DFT results

| Crystal | Space group | Case | Method | Remark | Distance between the Hf-O neighbours that the load stretches most (at 10% compressive strain) [Å] |
|---|---|---|---|---|---|
| hafnia | No. 14 | baddeleyite cell with a < b < c and monoclinic angle 100°, compressed in the [010] direction, free to deform laterally and in shear | r2SCAN | past the first instability in r2SCAN | 2.396 |